Computed values

## ilmenite-type ZnSnO3 (R-3), neutral Zn vacancy, 40-atom cell, from the pure elements
SevenNet-l3i5 (machine-learned potential) results
formation energy: 5.13 eV

## NiAl (R-3m), (11-20) surface, 8.1 Å film
PET-OMat-S (machine-learned potential) results
surface energy: 1.62 J/m²

## (100) B19 WIr surface, 13.3 Å film
r2SCAN results
work function: 5.00 eV

## KAgCu<sub>6</sub>O<sub>4</sub> (R-3m, rhombohedral)
PBEsol results
density: 5.440 g/cm³
mean distance to the nearest neighbour: 1.906 Å
lattice constant a: 5.989 Å
lattice constant c: 17.46 Å
mean distance from Ag to its 2 nearest neighbours: 2.288 Å

## (0001) corundum-type indium oxide surface (R-3c, rhombohedral), 7.3 Å film
r2SCAN+D4 results
calculated band gap: 2.12 eV
experiment: bulk In2O3 (corundum (α), R-3c): optical gap 3.7 eV

## aluminum monoxycarbide (P-6m2, hexagonal), neutral Al vacancy (VAl) (next to 3 C and 2 O), 32-atom cell
r2SCAN results
mean outward shift of the defect site's first shell of neighbours: 0.107 Å
largest shift of a host atom: 0.187 Å

## Al<sub>2</sub>GaP<sub>3</sub>O<sub>12</sub> (C2, monoclinic)
LAK results
calculated band gap: 5.57 eV

## SiSn (P1, triclinic)
r2SCAN results
lattice constant a: 4.234 Å
lattice constant b: 7.330 Å
lattice constant c: 7.381 Å

## NbSSe (P6<sub>3</sub>mc, hexagonal)
PBE+D3(BJ) results
volume: 20.1 Å³ per atom

## 1T-tin diselenide (P-3m1, trigonal), nanosheet, 3 layers
HSEsol results
electron affinity: 5.24 eV
experiment: SnSe2 (P-3m1): electron affinity 5.18 eV (n-type)

## (010) In<sub>2</sub>AlP<sub>2</sub>Sb surface (Imm2, orthorhombic), 8.5 Å film
PW91 results
ionization potential: 4.74 eV

## (0001) tellurium-I surface, 6.0 Å film
LDA results
mean distance to the nearest neighbour: 3.009 Å
distance between the film's outermost nuclei: 3.438 Å
shortest distance between two atoms: 3.009 Å

## (010) aluminum niobate surface (Pbcn, orthorhombic), 11.3 Å film
r2SCAN+rVV10 results
ionization potential: 7.14 eV

## VCrAs₂ (Pmc2₁, #26)
PET-OMat-S (machine-learned potential) results
formation energy: -0.32 eV per atom

## Bi<sub>3</sub>Fe<sub>2</sub>NiS<sub>8</sub> (R3m, rhombohedral)
PBE results
remark: doubtful
net magnetic moment: 0.50 μB per atom

## Sn<sub>2</sub>SiGeSe<sub>8</sub>, nanosheet
PBE results
formation energy: -0.25 eV per atom